Simulation summary

LaCo₄B₄(0 0 1) surface [P4₂/n], 3.8 Å slab
functional: HISS
computed band gap: 0.00 eV